We ran r2SCAN meta-GGA on MgPt2O6 (space group P-31m) and found that its product of resistivity and electron mean free path along the least favourable axis is 65.5 ×10⁻¹⁶ Ω m² and its transport spin polarization is -100 %.

We ran r2SCAN+rVV10 on RbReCl6 (space group R-3) and found that its product of resistivity and electron mean free path along the least favourable axis is 158 ×10⁻¹⁶ Ω m² and its transport spin polarization is 100 %.

We ran r2SCAN meta-GGA on Ti2FeNiIr2In2 (space group P-4m2) and found that its product of resistivity and electron mean free path along the least favourable axis is 17.1 ×10⁻¹⁶ Ω m².

When BaAu9In2 (space group R-3m) is calculated with r2SCAN meta-GGA, the product of resistivity and electron mean free path along the least favourable axis is 23.7 ×10⁻¹⁶ Ω m².